Computed values

Compound & Space group & Method & E_form [eV per atom] \\
\hline
Fe2PtNi5 & P4/mmm & DFT (PBEsol) & -0.12 \\
Tl5Sb4Bi & I-4m2 & DFT (LDA) & 0.19 \\